Simulation summary

Na5InS4 (P21)
functional: DFT-r2SCAN
theoretical density: 2.49 g/cc
signed distance to the hull of all other phases (positive above): 35 meV per atom
cohesive energy Ec: 3.15 eV/atom

Lu3YTeSe5 (P1, no. 1)
functional: optB86b-vdW
theoretical density: 6.75 g/cc
signed distance to the hull of all other phases (positive above): 7 meV per atom